DFT results

compound, space group, case, functional, remark, surface energy [J/m²]
Sn4Ge(112), No. 74, -, r²SCAN, -, 0.7
chalcanthite (CuSO4·5H2O), -, (011) face, r²SCAN+rVV10, -, 0.3
YCo, P63/mmc, (10-10) surface, r²SCAN, -, 1.3
SiB12C2(31-1), No. 8, -, r²SCAN, may be polar, 2.5
Sr2CdAs2(130), No. 36, -, r²SCAN+rVV10, -, 0.8
Cu3AsTe4(213), No. 121, -, r²SCAN+rVV10, -, 0.5
Pt8ReO4(PO4)(SO4)6(100), No. 81, -, r²SCAN, may be polar, 0.6
V7Tc7Ni3Al4B14, Amm2, "(113) surface, no spin", r²SCAN, -, 2.4
Ti2MnNiSi2(112), No. 31, -, r²SCAN+rVV10, -, 2.4
Ba4TaV3O12(001), No. 71, -, r²SCAN, perhaps lowered by a distortion, 1.1
Ba2As(101), No. 139, -, r²SCAN+rVV10, -, 0.5
Na3BI6(001), No. 12, -, r²SCAN, -, 0.0
RuCuZn2(114), No. 139, -, r²SCAN, -, 1.7
Ca8Ti7SiO24(101), No. 2, -, r²SCAN, -, 1.2
Ta24Os5Au3(321), No. 204, -, r²SCAN, -, 3.1
Ti2Si(312), No. 140, -, r²SCAN, -, 2.4